Computed values

crystal & symmetry & method & remark & γ_surf [J m⁻²] \\
\hline
(101̄1)-oriented rhombohedral NaSr₃NbO₆ surface & R3̄c, rhombohedral & r2SCAN+rVV10 & may be polar & 1.31 \\
(001)-oriented monoclinic CuGe₂As₃ surface & Cc, monoclinic & r²SCAN & - & 0.70 \\